We ran r2SCAN ΔSCF on r2SCAN+rVV10 geometries on a surface W atom (bonded to 10 W, and to 2 C of the adsorbate; 0.1 Å above the adsorbate-free surface's top heavy atom) beside intact adsorbed hexafluoroacetylacetone (enol) on pristine W(110) (adsorbate coverage of 0.88 per nm²) (remark: its lab check passed, but had no case like this) and found that its tungsten 4f7/2 electron binding energy below the Fermi level after calibration against a single experimental peak is 31.30 eV, its W 4f7/2 relative binding energy (substrate line set to zero) is -0.09 eV, its initial-state part of BE(W 4f7/2) − BE(substrate W 4f7/2) is 0.06 eV and its ΔBE_final(W 4f7/2) vs. substrate peak is -0.15 eV.